First-principles data

Calculations on an isolated Co adatom at the B-type step (triangular microfacet) on Ru(0001) with GGA-PBEsol yield a closest Ru contact distance at the base of the step of 2.38 angstrom, a Bader partial charge at the base of the step of 0.12 e and an absolute value of the Hirshfeld magnetic moment at the step's foot of 1.77 μB.